LAK on r2SCAN+rVV10 geometries run on Sn-doped 2H-MoTe2 (P63/mmc) with 4.17% of Mo sites substituted (5.4×10²⁰ cm⁻³), bulk layered host at its undoped r2SCAN+rVV10 lattice constants, regularly spaced neutral dopants, without spin-orbit effects (remark: not checked against measurements) finished: E_K − E_c in the undoped host = 0.172 eV, energy separation of the K valence valley below the VBM in the pristine host = 0.025 eV